Simulation summary

With optB88-vdW, we obtain for SrMg2O3 in Immm, No. 71 (remark: doubtful: it includes the strain energy of another functional's geometry) a formation energy of -3.07 eV per atom.

Calculations on La2Au2Al in P4/mbm, No. 127 with r2SCAN yield a formation energy of -0.77 eV per atom.

With OFR2, we obtain for TlIn3Ga4C6 in Pm, No. 6 (remark: doubtful: it includes the strain energy of another functional's geometry) a formation energy of 0.78 eV per atom.

With rVV10, we obtain for a 2D form of platinum ditelluride in P63mc, No. 186 (1-layer) a formation energy of -0.18 eV per atom.

Measurements on Ni2Si (δ, orthorhombic, Pnma) find a formation enthalpy of -33.6 kcal/mol, or -0.486 eV/atom. With PBEsol, we obtain for dinickel silicide in P-62m, No. 189 a formation energy of -0.62 eV per atom.

With MACE-MPA-0 (machine-learned potential), we obtain for Cu4Zn2SnGeSe8 in Amm2, No. 38 a formation energy of -0.38 eV per atom.

Calculations on a 2D form of AgSbGa2S5 in P3m1, No. 156 (1-layer) with r²SCAN+D3(BJ) (remark: doubtful: it includes the strain energy of another functional's geometry) yield a formation energy of -0.48 eV per atom.

Calculations on BaCaCdAs2 in Cmc21, No. 36 with MACE-MPA-0 (machine-learned potential) yield a formation energy of -0.98 eV per atom.

Calculations on BeSnSb2 in I-42d, No. 122 with HSE06 (remark: doubtful: it includes the strain energy of another functional's geometry) yield a formation energy of -0.04 eV per atom.

With PBEsol, we obtain for Sc2CuGa3 in P3m1, No. 156 a formation energy of -0.61 eV per atom.

Calculations on CuHg2GaTe2S2 in C2, No. 5 with r2SCAN yield a formation energy of -0.33 eV per atom.

With r²SCAN+SOC, we obtain for BaSbAs in P3m1, No. 156 (remark: doubtful: it includes the strain energy of another functional's geometry) a formation energy of -0.85 eV per atom.

In experiments on Ba2CaUO6 (perovskite type), the formation enthalpy is -3295.8 kJ/mol, or -3.4159 eV/atom (298.15 K, solution calorimetry). With r²SCAN+D3(BJ), we obtain for Ba2CaUO6 in P21/c, No. 14 a formation energy of -3.43 eV per atom.

With r2SCAN, we obtain for Ba2LiAg3Ge4 in P-4m2, No. 115 a formation energy of -0.32 eV per atom.

Calculations on Hf2ZrO in C2 with BLYP (remark: doubtful: it includes the strain energy of another functional's geometry) yield a formation energy of -1.36 eV per atom.

With r2SCAN, we obtain for CsNaPbF6 in P312, No. 149 a formation energy of -2.60 eV per atom.

Calculations on Ba2IrO6 in Fm-3m with LDA (remark: doubtful: it includes the strain energy of another functional's geometry) yield a formation energy of -1.95 eV per atom.

Calculations on Ba3RuN3 in P63/m, No. 176 with r2SCAN yield a formation energy of -0.63 eV per atom.

With PBEsol, we obtain for Mg5BeNiO8 in Immm, No. 71 a formation energy of -2.30 eV per atom.

With r²SCAN+D3(BJ)-ATM, we obtain for Ba2AuCu in Amm2, No. 38 (remark: doubtful: it includes the strain energy of another functional's geometry) a formation energy of -0.37 eV per atom.

With AM05, we obtain for Ti3Ru2NiGa2Al in Amm2, No. 38 a formation energy of -0.57 eV per atom.

Calculations on CaPtAs in P-6m2, No. 187 with r²SCAN+rVV10 (remark: doubtful: it includes the strain energy of another functional's geometry) yield a formation energy of -1.12 eV per atom.

Calculations on Ba2ZnNAs in P21/m, No. 11 with AM05 (remark: doubtful: it includes the strain energy of another functional's geometry) yield a formation energy of -0.73 eV per atom.

With rSCAN, we obtain for Cs2SnBr3ClI2 in Fmm2, No. 42 (remark: doubtful: it includes the strain energy of another functional's geometry) a formation energy of -1.45 eV per atom.

Calculations on SnGeSSe in Pmmn, No. 59 with PBEsol yield a formation energy of -0.35 eV per atom.

Calculations on WVO4 in P-421m, No. 113 with LDA (remark: doubtful: it includes the strain energy of another functional's geometry) yield a formation energy of -2.59 eV per atom.

With r2SCAN, we obtain for Ba3Mg2Cd2Au4 in Imm2, No. 44 a formation energy of -0.62 eV per atom.

Calculations on Mg2Cd6TeSSe6 in P1, No. 1 with HSE06 yield a formation energy of -0.88 eV per atom.

With PET-OMat-S (machine-learned potential), we obtain for Pt2Ni3GeSi3 in Amm2, No. 38 a formation energy of -0.40 eV per atom.

Calculations on Tl5Br4I in C2/m with PET-OMat-S (machine-learned potential) yield a formation energy of -0.96 eV per atom.

With MS2, we obtain for MgLa2HfO6 in R-3, No. 148 (remark: doubtful: it includes the strain energy of another functional's geometry) a formation energy of -3.54 eV per atom.

With BEEF-vdW, we obtain for YScSi3Ge3 in C2/m, No. 12 (remark: doubtful: it includes the strain energy of another functional's geometry) a formation energy of -0.32 eV per atom.